r²SCAN+rVV10 gives a freestanding (101)-oriented ZrO2 thin film 8 cation layers thick, cut from the ferroelectric orthorhombic Pca2_1 phase (polar axis c, with 1 H2O taken up on each face and 1 × (H⁺ taken off on the positive face and H⁺ added on the negative face) per 37 Å² cell) (remark: not checked against measurements) a surface stress component parallel to the 5.06 Å lattice vector (positive = tensile) of 0.65 N/m, a surface stress component perpendicular to the 5.06 Å axis (positive in tension) of 4.61 N/m and an absolute off-diagonal component of the surface stress tensor, with one axis along the 5.06 Å cell edge of 0.68 N/m.
r²SCAN+rVV10 predicts that a t-Hf0.5Zr0.5O2 (110) slab in vacuum (P42/nmc, 6 cation layers) (indexed on a 3.6 × 3.6 × 5.2 Å cell, Hf and Zr in alternate planes, with 2 × (O added as a peroxide) on each face per 26 Å² cell) (remark: not checked against measurements; it may have no barrier to the lower form; only metastable) has a surface stress component parallel to the 5.06 Å lattice vector (positive = tensile) of -2.69 N/m, a surface stress component perpendicular to the 5.06 Å axis (positive in tension) of -1.12 N/m and an absolute off-diagonal component of the surface stress tensor, with one axis along the 5.06 Å cell edge of 0.04 N/m.